At the HSE06 level, anatase TiO$_2$ (space group I4$_1$/amd, No. 141) (-1% uniaxial strain along [100]) (remark: doubtful: two programs disagree under PBEsol) shows a reflectance R at λ = 589 nm of 14.97 % and a k (193 nm) of 1.125.
According to PBEsol, AgCu$_2$O$_4$ (space group Imma, No. 74) has a reflectance R at λ = 589 nm of 39.83 %, a real part of the complex refractive index at 589 nm of 2.588, a k (589 nm) of 2.081, a real part of the complex refractive index at 193 nm of 1.512 and a k (193 nm) of 1.314.
According to OFR2, Cu4Ag3Sn3 (space group P3m1) has a reflectance R at λ = 589 nm of 81.42 %, a real part of the complex refractive index at 589 nm of 1.094, a k (589 nm) of 4.378, a real part of the complex refractive index at 193 nm of 0.795 and a k (193 nm) of 1.664.
According to r2SCAN+rVV10, BF$_2$ (space group Fm-3m, No. 225) has a reflectance R at λ = 589 nm of 4.701 %, a real part of the complex refractive index at 589 nm of 1.552, a k (589 nm) of 0.039, a real part of the complex refractive index at 193 nm of 1.830 and a k (193 nm) of 0.216.
According to r2SCAN, CoTi$_3$Cu$_4$ (space group P4mm, No. 99) has a reflectance R at λ = 589 nm of 61.15 %, a real part of the complex refractive index at 589 nm of 2.673, a k (589 nm) of 3.745, a real part of the complex refractive index at 193 nm of 1.026 and a k (193 nm) of 1.927.
According to HSE06, Na5InF8 (space group R-3m) (started as R-3m) has a reflectance R at λ = 589 nm of 1.551 %, a real part of the complex refractive index at 589 nm of 1.285, a k (589 nm) of 0.000, a real part of the complex refractive index at 193 nm of 1.369 and a k (193 nm) of 0.000.
According to PBEsol, Hf$_3$Ru (space group Pm-3n, No. 223) (on the lattice of Nb3Ru) has a reflectance R at λ = 589 nm of 62.19 %, a real part of the complex refractive index at 589 nm of 3.853, a k (589 nm) of 4.149, a real part of the complex refractive index at 193 nm of 1.843 and a k (193 nm) of 2.067.
According to PBEsol, Ir3Al (space group I4/mcm) has a reflectance R at λ = 589 nm of 57.88 %, a real part of the complex refractive index at 589 nm of 4.033, a k (589 nm) of 3.601, a real part of the complex refractive index at 193 nm of 1.747 and a k (193 nm) of 1.949.